According to ωB97X-D3(BJ), the gas-phase ligand exchange Nb((CH3)3CN)(N(CH3)2)3 + BCl3 → Nb((CH3)3CN)(N(CH3)2)2Cl + BCl2N(CH3)2 has an interatomic distance R(Nb-Cl) of the newly created bond in the first product of 2.36 Å, a Mayer bond order (MBO) of the newly formed Nb–Cl bond in the first product of 0.91, a q$_{Hirshfeld}$(Nb) in product 1 of 0.74 e, an interatomic distance R(B-N) of the newly created bond in the second product of 1.39 Å, a second-product Mayer bond order for the newly created B–N bond of 1.48 and a Hirshfeld charge on B in the second product of 0.16 e.
According to ωB97X-D3(BJ), an intermediate of the gas-phase ligand exchange NbHCl4 + BH3 → NbH2Cl3 + BH2Cl (singlet, with both the old and the new bonds) has a Nb–Cl distance (bond broken in the reaction) of 2.58 Å, a Mayer bond order for the niobium–chlorine bond that undergoes cleavage in the reaction of 0.48, a B–H distance (bond broken in the reaction) of 1.28 Å, a Mayer bond order for the boron–hydrogen bond that undergoes cleavage in the reaction of 0.61, a Nb-H bond distance (bond that forms during the reaction) of 1.95 Å and a niobium-hydrogen bond order from Mayer analysis for the bond that the reaction forms of 0.33.